regular network Hf-O bond near the interface of a-SiO<sub>2</sub> with an a-HfO<sub>2</sub> overlayer, 2.1 Å into the amorphous HfO2 from interface 1, total charge 0, reaction: among the atoms of Hf-O + NH3, a step that breaks Hf-O, Hf-O, Hf-O, Hf-O, Hf-O, Hf-O, Hf-O and N-H and forms Hf-O, Hf-N, Hf-O and O-H; r2SCAN+rVV10 (remark: one path at one site in one model; an end point may not be fully relaxed; not checked against measurements); energy of the initial state with respect to the neutral site plus free NH<sub>3</sub> -0.70 eV; final-state energy relative to the isolated neutral site and gas-phase NH<sub>3</sub> 1.82 eV